Computed values

When n-type conduction in stannite Cu₂HgGeS₄ [#121] is calculated with HSE06 with spin–orbit coupling, the maximum S²σ/τ at room temperature is 1.5 ×10¹⁰ W/(m K² s), the maximum S²σ/τ at 600 K is 6.1 ×10¹⁰ W/(m K² s) and the maximum S²σ/τ at 900 K is 15 ×10¹⁰ W/(m K² s).
We ran r²SCAN with spin–orbit coupling on Cs2UO4 [I4/mmm] and found that its Seebeck coefficient Sa of the undoped material at 900 K is 727 μV K⁻¹ and its intrinsic c-axis thermopower at 900 K is 909 μV K⁻¹.